Calculated properties

We ran r2SCAN-D4/SMD//B3LYP-D4 on aqueous-phase rupture of the Ge–Si linkage in Ge(SiH3)2(OH)-SiH3, a cluster mimicking SiGe, by HF2⁻ in the presence of NH4⁺ (explicit solvation by 3 extra waters, 1 molar etchant in preassociated form, direct channel, not via an adduct) (remark: this method missed its lab check; ωB97M-V's barriers for Ge and SiGe are far above those from measured etch rates) and found that its Gibbs energy barrier at 25 °C (largest rise from the reactants or any minimum reached first) is 151.9 kJ/mol and its log10 of the Eyring rate per bond in s⁻¹ (25 °C, 1 mol/L of preassociated etchant) is -13.8. When the aqueous oxidation of the Si-H bond of Si-H on the dimer of a nine-atom cage cut from Si(100) and capped with H (a cluster model of silicon) by H2O2 (alternative to the lowest reaction path found, via single-step oxidation, 3 extra explicit waters, c(etchant) = 1 mol/L) is calculated with ωB97M-V/C-PCM//B3LYP-D4 (remark: this method missed its lab check), the Gibbs energy barrier at 25 °C (largest rise from the reactants or any minimum reached first) is 148.5 kJ/mol. We ran r2SCAN-D4/SMD//B3LYP-D4 on H3O⁺-mediated In–N bond hydrolysis in In(NH2)2(NH3)–NHIn(NH2)2(NH3) (InN cluster model) in aqueous solution (hydrolysis reaction, 3 additional explicit waters, etchant concentration 1 mol/L) (remark: this method missed its lab check; the metal has fewer neighbors than in many solids, so may react far more easily than its film; the metal may hold too few waters; ωB97M-V's barriers on metals are below measured ones; forms with a further bridge, which can be much lower, were left out) and found that its Gibbs energy barrier at 25 °C (largest rise from the reactants or any minimum reached first) is 75.9 kJ/mol and its log10 of the Eyring rate per bond in s⁻¹ (25 °C, 1 mol/L of etchant) is -0.5. We ran ωB97M-V/C-PCM//B3LYP-D4 on the aqueous cleavage of the Si-Si bond of SiF3-Si(GeH3)3 (a cluster model of SiGe) by OH⁻ (3 further explicit waters, etchant at 1 mol/L, an alternative to the lowest path found, associative path) (remark: this method missed its lab check) and found that its Gibbs energy barrier at 25 °C (largest rise from the reactants or any minimum reached first) is 49.0 kJ/mol. When the rupture of the Si–Si bond in Si(SiH3)3-SiH3 (a cluster representing silicon) on acid hydrolysis with H3O⁺ in aqueous medium (3 extra explicit H2O, [etchant] = 1 M, direct, adduct-free alternative to the lowest pathway found) is calculated with LC-ωPBE-D3(BJ)/SMD//B3LYP-D4 (remark: this method missed its lab check; probably too high, as the hydronium must stay beside the bond), the Gibbs energy barrier at 25 °C (largest rise from the reactants or any minimum reached first) is 227.2 kJ/mol. We ran ωB97M-V/SMD//B3LYP-D4 on Si-Si bond breaking in SiH2-Si by OH⁻/N(CH3)4⁺ in water, edge site, ten-atom Si cage with H termination, (100)-face cluster model (3 extra explicit H2O, [preassociated etchant] = 1 M, associative mechanism) (remark: this method missed its lab check) and found that its Gibbs energy barrier at 25 °C (largest rise from the reactants or any minimum reached first) is 37.6 kJ/mol and its log10 of the Eyring rate per bond in s⁻¹ (25 °C, 1 mol/L of preassociated etchant) is 6.2. When OH⁻ attack, with N(CH3)4⁺ present, on the B-O bond of the BSG cluster B(OH)F-OSi(OH)3 in water (explicit solvation by 3 extra waters, 1 molar etchant in preassociated form, associative channel, distinct from the lowest channel identified) is calculated with PBE0-D3(BJ)/SMD//B3LYP-D4 (remark: this method missed its lab check), the Gibbs energy barrier at 25 °C (largest rise from the reactants or any minimum reached first) is 69.6 kJ/mol. When H3O⁺-mediated W–O bond hydrolysis in WO2(OH)–OWO2OH (WO3 cluster model) in aqueous solution (hydrolysis reaction, 4 additional explicit waters, etchant concentration 1 mol/L) is calculated with ωB97M-V/SMD//B3LYP-D4 (remark: this method missed its lab check; the vibrations don't confirm a saddle; the metal has fewer neighbors than in many solids, so may react far more easily than its film; the metal may hold too few waters; ωB97M-V's barriers on metals are below measured ones; forms with a further bridge, which can be much lower, were left out), the Gibbs energy barrier at 25 °C (largest rise from the reactants or any minimum reached first) is 42.1 kJ/mol and the log10 of the Eyring rate per bond in s⁻¹ (25 °C, 1 mol/L of etchant) is 5.4. When aqueous F⁻/NH4⁺ cleavage of the Ge–Ge bond in GeH(OH)2–GeH3, a cluster model for germanium (explicit solvation by 3 extra waters, 1 molar etchant in preassociated form, direct channel, not via an adduct) is calculated with LC-ωPBE-D3(BJ)/SMD//B3LYP-D4 (remark: this method missed its lab check; ωB97M-V's barriers for Ge and SiGe are far above those from measured etch rates), the Gibbs energy barrier at 25 °C (largest rise from the reactants or any minimum reached first) is 138.2 kJ/mol and the log10 of the Eyring rate per bond in s⁻¹ (25 °C, 1 mol/L of preassociated etchant) is -11.4. When the aqueous cleavage of the Si-O bond of Si(OH)3-OAl(OH)2(H2O) (a cluster model of a silicate of Al) by water (helped by H3PO4) (3 further explicit waters, etchant at 1 mol/L, an alternative to the lowest path found, associative path) is calculated with ωB97M-V/C-PCM//B3LYP-D4 (remark: this method missed its lab check; the metal has fewer neighbors than in many solids, so may react far more easily than its film; the metal may hold too few waters; forms with a further bridge, which can be much lower, were left out), the Gibbs energy barrier at 25 °C (largest rise from the reactants or any minimum reached first) is 79.5 kJ/mol. When the Si(NHSiH3)2(NH2)-NHSiH3 + NH4⁺/HF2⁻ reaction in water (Si–N cleavage, silicon nitride cluster model) (3 extra explicit H2O, [preassociated etchant] = 1 M, associative mechanism) is calculated with LC-ωPBE-D3(BJ)/SMD//B3LYP-D4 (remark: this method missed its lab check; probably overstates the barrier, as another protonated group would leave first; ωB97M-V's Si-N barriers are far below those from measured etch rates), the Gibbs energy barrier at 25 °C (largest rise from the reactants or any minimum reached first) is 44.4 kJ/mol and the log10 of the Eyring rate per bond in s⁻¹ (25 °C, 1 mol/L of preassociated etchant) is 5.0. We ran ωB97M-V/C-PCM//B3LYP-D4 on the aqueous cleavage of the Ta-O bond of TaO(OH)2-OTaO(OH)2 (a cluster model of Ta2O5) by H3PO4 (6 further explicit waters, etchant at 1 mol/L, an alternative to the lowest path found, a path on which the metal first binds the new group) (remark: this method missed its lab check; the metal has fewer neighbors than in many solids, so may react far more easily than its film; the metal may hold too few waters; ωB97M-V's barriers on metals are below measured ones; forms with a further bridge, which can be much lower, were left out) and found that its Gibbs energy barrier at 25 °C (largest rise from the reactants or any minimum reached first) is 77.5 kJ/mol. When the breaking of the Si-O bond in Si(OH)3-OB(OH)3⁻ (a model cluster for borosilicate glass) by H2PO4⁻ in aqueous solution (3 additional explicit H₂O, etchant at 1 mol L⁻¹, associative reaction path) is calculated with ωB97M-V/SMD//B3LYP-D4 (remark: this method missed its lab check; continuum solvation is poor at so high a charge), the Gibbs energy barrier at 25 °C (largest rise from the reactants or any minimum reached first) is 51.9 kJ/mol, the log10 of the Eyring rate per bond in s⁻¹ (25 °C, 1 mol/L of etchant) is 3.7 and the log10 of the second-order Eyring rate constant per bond in L mol⁻¹ s⁻¹ (25 °C, dilute limit) is 4.6. We ran DLPNO-CCSD(T)/CBS//B3LYP-D4 plus ωB97M-V/SMD solvation on the Si–C bond-breaking reaction between H2O and the organosilicate low-k model compound Si(OH)3-CH3 in the aqueous phase (2 further explicit waters, in pure water, an alternative to the lowest path found, dissociative path) (remark: this method missed its lab check; rough, as a constrained structure stands in for a saddle) and found that its Gibbs energy barrier at 25 °C (largest rise from the reactants or any minimum reached first) is 230.5 kJ/mol. We ran LC-ωPBE-D3(BJ)/SMD//B3LYP-D4 on Si–N bond cleavage by aqueous OH⁻ in the silicon nitride cluster model SiF3-N(SiH3)2 (4 additional explicit H₂O, etchant at 1 mol L⁻¹, associative reaction path) (remark: this method missed its lab check; ωB97M-V's Si-N barriers are far below those from measured etch rates) and found that its Gibbs energy barrier at 25 °C (largest rise from the reactants or any minimum reached first) is 76.7 kJ/mol and its log10 of the Eyring rate per bond in s⁻¹ (25 °C, 1 mol/L of etchant) is -0.6. We ran LC-ωPBE-D3(BJ)/SMD//B3LYP-D4 on the aqueous cleavage of the Si-O bond of Si(OH)F2-OSiH3 (a cluster model of SiO2) by acid hydrolysis with H3O⁺ (no further explicit waters, etchant at 1 mol/L, associative path) (remark: this method missed its lab check; with so few waters the barrier may be far off) and found that its Gibbs energy barrier at 25 °C (largest rise from the reactants or any minimum reached first) is 98.0 kJ/mol and its log10 of the Eyring rate per bond in s⁻¹ (25 °C, 1 mol/L of etchant) is -4.4. When the aqueous cleavage of the Si-O bond of SiF3-OSiH3 (a cluster model of SiO2) by OH⁻ (4 further explicit waters, etchant at 1 mol/L, associative path) is calculated with PBE0-D3(BJ)/SMD//B3LYP-D4 (remark: this method missed its lab check), the Gibbs energy barrier at 25 °C (largest rise from the reactants or any minimum reached first) is 64.0 kJ/mol and the log10 of the Eyring rate per bond in s⁻¹ (25 °C, 1 mol/L of etchant) is 1.6. We ran LC-ωPBE-D3(BJ)/SMD//B3LYP-D4 on aqueous Si-C bond scission in Si(OSiH3)(OH)2-CH3 (low-k OSG cluster model) by 2 HF (explicit solvation by 3 extra waters, 1 molar etchant in preassociated form, associative channel, distinct from the lowest channel identified) (remark: this method missed its lab check) and found that its Gibbs energy barrier at 25 °C (largest rise from the reactants or any minimum reached first) is 175.5 kJ/mol. When Si–C bond cleavage in the SiC or SiCO cluster model Si(OH)3-CH2Si(OH)3 by HF2⁻ in aqueous solution (3 additional explicit H₂O, etchant at 1 mol L⁻¹, associative reaction path) is calculated with PBE0-D3(BJ)/SMD//B3LYP-D4 (remark: this method missed its lab check), the Gibbs energy barrier at 25 °C (largest rise from the reactants or any minimum reached first) is 133.6 kJ/mol and the log10 of the Eyring rate per bond in s⁻¹ (25 °C, 1 mol/L of etchant) is -10.6. We ran ωB97M-V/SMD//B3LYP-D4 on the aqueous cleavage of the Si-O bond of Si(OH)3-OPO(OH)2 (a cluster model of phosphosilicate glass) by HF with HCl (explicit solvation by 3 extra waters, 1 molar etchant in preassociated form, associative channel, distinct from the lowest channel identified) (remark: this method missed its lab check) and found that its Gibbs energy barrier at 25 °C (largest rise from the reactants or any minimum reached first) is 45.9 kJ/mol. We ran PBE0-D3(BJ)/SMD//B3LYP-D4 on the aqueous cleavage of the Si-O bond of SiF3-OAl(OH)3⁻ (a cluster model of a silicate of Al) by HF with H3O⁺ (3 extra explicit H2O, [preassociated etchant] = 1 M, associative mechanism) (remark: this method missed its lab check; the metal has fewer neighbors than in many solids, so may react far more easily than its film; the metal may hold too few waters; forms with a further bridge, which can be much lower, were left out) and found that its Gibbs energy barrier at 25 °C (largest rise from the reactants or any minimum reached first) is 40.6 kJ/mol and its log10 of the Eyring rate per bond in s⁻¹ (25 °C, 1 mol/L of preassociated etchant) is 5.7. When aqueous Si–Si hydrolysis of the silicon model cluster Si(OH)3–SiH2SiH3 (pure water, 3 explicit water molecules added, associative alternative to the lowest pathway identified) is calculated with DLPNO-CCSD(T)/CBS//B3LYP-D4 plus ωB97M-V/SMD solvation (remark: this method missed its lab check), the Gibbs energy barrier at 25 °C (largest rise from the reactants or any minimum reached first) is 111.2 kJ/mol. We ran LC-ωPBE-D3(BJ)/SMD//B3LYP-D4 on the aqueous cleavage of the Si-O bond of Si(CH3)(OH)2-OSiH3 (a cluster model of a low-k organosilicate) by acid hydrolysis with H3O⁺ (4 further explicit waters, etchant at 1 mol/L, associative path) (remark: this method missed its lab check; probably too high, as the hydronium must stay beside the bond) and found that its Gibbs energy barrier at 25 °C (largest rise from the reactants or any minimum reached first) is 83.3 kJ/mol and its log10 of the Eyring rate per bond in s⁻¹ (25 °C, 1 mol/L of etchant) is -1.8. When the wet-etch step in which HCl in water breaks the Sn-O bond of the SnO2 cluster model SnF3-OSn(OH)3 (via initial addition of the incoming ligand to the metal, 1 M etchant as a preformed complex, 3 added explicit waters) is calculated with ωB97M-V/C-PCM//B3LYP-D4 (remark: this method missed its lab check; the metal has fewer neighbors than in many solids, so may react far more easily than its film; the metal may hold too few waters; ωB97M-V's barriers on metals are below measured ones; forms with a further bridge, which can be much lower, were left out), the Gibbs energy barrier at 25 °C (largest rise from the reactants or any minimum reached first) is 73.2 kJ/mol and the log10 of the Eyring rate per bond in s⁻¹ (25 °C, 1 mol/L of preassociated etchant) is 0.0. We ran PBE0-D3(BJ)/SMD//B3LYP-D4 on the aqueous cleavage of the Si-C bond of Si(OH)3-CH2F (a cluster model of a low-k film, as made or after a plasma) by OH⁻ (3 further explicit waters, etchant at 1 mol/L, associative path) (remark: this method missed its lab check) and found that its Gibbs energy barrier at 25 °C (largest rise from the reactants or any minimum reached first) is 111.2 kJ/mol and its log10 of the Eyring rate per bond in s⁻¹ (25 °C, 1 mol/L of etchant) is -6.7. We ran r2SCAN-D4/SMD//B3LYP-D4 on water-induced In–P bond scission in aqueous In(OH)2(H2O)-PH2 (a molecular model of InP) (hydrolysis in pure water, 6 additional explicit water molecules) (remark: this method missed its lab check; the metal has fewer neighbors than in many solids, so may react far more easily than its film; the metal may hold too few waters; ωB97M-V's barriers on metals are below measured ones) and found that its Gibbs energy barrier at 25 °C (largest rise from the reactants or any minimum reached first) is 84.1 kJ/mol and its log10 of the Eyring rate per bond in s⁻¹ (25 °C, in pure water) is -1.9. When the aqueous cleavage of the Si-O bond of SiF3-OPO(OH)2 (a cluster model of phosphosilicate glass) by H3PO4 (3 further explicit waters, etchant at 1 mol/L, associative path) is calculated with ωB97M-V/SMD//B3LYP-D4 (remark: this method missed its lab check), the Gibbs energy barrier at 25 °C (largest rise from the reactants or any minimum reached first, even off the path) is 46.5 kJ/mol and the log10 of the Eyring rate per bond in s⁻¹ (25 °C, 1 mol/L of etchant) is 4.6. When the breaking of the Si–O bond by an aqueous H2F3⁻ ion in a Si(NH2)3-OSiH3 cluster representing silicon oxynitride (3 extra explicit H2O, [etchant] = 1 M, associative alternative to the lowest pathway found) is calculated with LC-ωPBE-D3(BJ)/SMD//B3LYP-D4 (remark: this method missed its lab check), the Gibbs energy barrier at 25 °C (largest rise from the reactants or any minimum reached first) is 93.5 kJ/mol. When the solution-phase oxidation by ClO⁻ of the Si–Ge linkage in SiH2(OH)–GeH3 (a cluster mimicking SiGe, with water as solvent) (+3 explicit H2O, 1 M etchant, 1-step oxidation) is calculated with ωB97M-V/SMD//B3LYP-D4 (remark: this method missed its lab check; only the oxidant's O transfer was searched, and its Cl transfer may be much faster; ωB97M-V's barriers for Ge and SiGe are far above those from measured etch rates), the Gibbs energy barrier at 25 °C (largest rise from the reactants or any minimum reached first) is 33.8 kJ/mol, the log10 of the Eyring rate per bond in s⁻¹ (25 °C, 1 mol/L of etchant) is 6.9 and the log10 of the second-order Eyring rate constant per bond in L mol⁻¹ s⁻¹ (25 °C, dilute limit) is 6.9. We ran LC-ωPBE-D3(BJ)/SMD//B3LYP-D4 on the aqueous oxidation of the Si-Ge bond of Si(GeH3)3-GeH3 (a cluster model of SiGe) by H2O2 with HF (3 further explicit waters, etchant at 1 mol/L, its parts already together, one-step oxidation) (remark: this method missed its lab check; ωB97M-V's barriers for Ge and SiGe are far above those from measured etch rates) and found that its Gibbs energy barrier at 25 °C (largest rise from the reactants or any minimum reached first) is 172.2 kJ/mol and its log10 of the Eyring rate per bond in s⁻¹ (25 °C, 1 mol/L of preassociated etchant) is -17.4. When the aqueous cleavage of the Sn-O bond of Sn(OH)3-OZn(OH)(H2O)2 (a cluster model of an oxide of In, Ga, Zn or Sn, such as IGZO or ITO) by H3PO4 (3 further explicit waters, etchant at 1 mol/L, a path on which the metal first binds the new group) is calculated with LC-ωPBE-D3(BJ)/SMD//B3LYP-D4 (remark: this method missed its lab check; the metal has fewer neighbors than in many solids, so may react far more easily than its film; the metal may hold too few waters; ωB97M-V's barriers on metals are below measured ones; forms with a further bridge, which can be much lower, were left out), the Gibbs energy barrier at 25 °C (largest rise from the reactants or any minimum reached first) is 47.1 kJ/mol and the log10 of the Eyring rate per bond in s⁻¹ (25 °C, 1 mol/L of etchant) is 4.5. When W–O bond cleavage in WO2(OH)-OWO2OH (WO3 cluster model) by two HF molecules in aqueous solution (+3 explicit H2O, 1 M etchant in already associated form, alternative to the lowest route found, entering ligand binds the metal first) is calculated with PBE0-D3(BJ)/SMD//B3LYP-D4 (remark: this method missed its lab check; rough, as a constrained structure stands in for a saddle; the metal has fewer neighbors than in many solids, so may react far more easily than its film; the metal may hold too few waters; ωB97M-V's barriers on metals are below measured ones; forms with a further bridge, which can be much lower, were left out), the Gibbs energy barrier at 25 °C (largest rise from the reactants or any minimum reached first) is 50.1 kJ/mol.